Calculated properties

1. monoclinic Rb2KYF6: PET-MAD corrected by r2SCAN heat of fusion per mass 218 kJ/kg